{"compound": "a-Zn₀.₆₇Al₀.₃₃O₁.₁₆", "method": "r2SCAN+rVV10", "remark": "a learned potential made the glass", "density [g/cm³]": 4.51}
{"compound": "amorphous Co71Ta20Hf9", "method": "r2SCAN", "remark": "a learned potential made the glass", "density [g/cm³]": 12.0}
{"compound": "amorphous Si82Al18 oxynitride with 22% N", "method": "a learned potential", "density [g/cm³]": 2.509, "number density [atoms/nm³]": 75.219, "mean coordination of the cations": 4.020}
{"compound": "a-Te₀.₆₈Sb₀.₂₅Ge₀.₀₇", "method": "r2SCAN+rVV10", "remark": "a learned potential made the glass", "density [g/cm³]": 5.794, "Young's modulus [GPa]": 20.678, "mean coordination": 2.589, "mean bond length [Å]": 2.854, "formation energy [eV/atom]": 0.027}
{"compound": "amorphous aluminum magnesium oxynitride (Al₀.₇₅Mg₀.₂₅O₁.₁₇₉N₀.₁₃₁)", "method": "r2SCAN+rVV10", "remark": "a learned potential made the glass", "density [g/cm³]": 3.07}
{"compound": "amorphous Si95Y5 oxynitride with 81% N", "method": "r2SCAN+rVV10", "remark": "a learned potential made the glass", "density [g/cm³]": 3.153, "Young's modulus [GPa]": 231.491, "mean coordination of the cations": 4.124, "mean bond length [Å]": 1.772, "formation energy [eV/atom]": -1.421}
{"compound": "a-Se₀.₅₇Ge₀.₃₅Sb₀.₀₈", "method": "r2SCAN+rVV10", "remark": "a learned potential made the glass", "density [g/cm³]": 4.649, "Young's modulus [GPa]": 20.287, "mean coordination": 2.797, "mean bond length [Å]": 2.482, "formation energy [eV/atom]": -0.164}
{"compound": "amorphous W50Zr50", "method": "r2SCAN", "remark": "a learned potential made the glass", "density [g/cm³]": 11.592, "mean coordination": 12.627, "mean bond length [Å]": 3.050, "formation energy [eV/atom]": 0.230}